Simulation summary

Task: estimate the transition-state theory on r2SCAN+rVV10 (no better than guessing on published processes) result for the initial uptake of bis(ethylcyclopentadienyl)ruthenium after the inhibitor trimethoxy(propyl)silane (100 Pa; a full layer wherever it stays) on bare TiN(100) compared with a-Si3N4 terminated by 4.3 NH2 and 4.3 NH groups per nm² (precursor partial pressure 10 Pa) (remark: this method missed its lab check on sticking probabilities; first steps on ideal surfaces, not a film's selectivity; one patch of a glass that a learned potential made; the slab has a lower form; this approach missed its lab check on selectivity).
Answer: log₁₀(r(TiN(100))/r(Si3N4)), T = 150 °C 2.9